Within HSE06, Zr substituting for Ta (site 1 of 2) in TaRh in Pmma (1 in 12) is found to have an average DOS within approximately ±0.4 eV of the Fermi level of 0.646 states/eV per atom.

S substituting for Te (next to 2 Cd and 2 Hg) in Cd3HgSe2Te2 in Cm (1 in 8) was studied in r²SCAN, where its ΔE_sub equals -0.24 eV.

InSn3Se4(1 1 0) in P4/mmm (film thickness 11.8 Å) was studied in r²SCAN, where its nearest-neighbor distance averaged over all atoms equals 2.743 angstrom, its film thickness measured between the outermost atomic centers equals 9.084 angstrom and its shortest interatomic contact equals 2.694 angstrom.

Within LDA, the point defect V_Si^{0} in MgZnSiO4 in Pmc2_1 (28 atoms per supercell, pure elements as reference) (remark: doubtful: it includes the strain energy of another functional's geometry) is found to have an E_f of 14.36 eV.

HfTi2Ga2(1 0 0) in P4/mbm (film thickness 10.8 Å) was studied in PBEsol, where its average DOS within approximately ±0.2 eV of the Fermi level equals 1.199 states/eV per atom.

BaAu3Si in R3m was studied in HSE06, where its average DOS within approximately ±0.2 eV of the Fermi level equals 0.268 states/eV per atom.

Ta3Mo8(1 1 0) in C2/m (film thickness 8.3 Å) was studied in r2SCAN+rVV10, where its E_vac − EF equals 4.11 eV.

In3AsS2 in Immm was studied in PET-MAD-S 1.6 (machine-learned potential) (remark: without LO-TO splitting), where its top zone-centre optical mode equals 202 cm^-1.

Within HSE06, the (010) surface of CrMoAs2 in Pmc21 (18.7 Å film) is found to have a calculated band gap of 0.00 eV.

Within MS0, the point defect Mo_W in tungsten monohydride in P-3m1 (1 of 18 replaced) is found to have an average DOS within approximately ±0.4 eV of the Fermi level of 0.363 states/eV per atom.

Within r2SCAN+rVV10, a neutral Br vacancy (next to 3 Ca) in a sheet of Ca2MnBr6 (27-atom cell, from the pure elements) (remark: doubtful: it includes the strain energy of another functional's geometry) is found to have an E_f of 5.08 eV.

Within HISS, the point defect Lu_Ca in a sheet of CaFAt (1 of 8 replaced) (remark: doubtful) is found to have an EA of 2.18 eV.